Computed values

TiMn<sub>2</sub>O<sub>6</sub> in P-31m, #162 by PET-OMat-S (machine-learned potential) (remark: not the ground state) => elastic constant C44 141.2 GPa, Poisson's ratio (Hill average) 0.254, longitudinal speed of sound in a polycrystal 8.814 km/s, transverse speed of sound in a polycrystal 5.059 km/s, elastic Debye temperature 779.9 K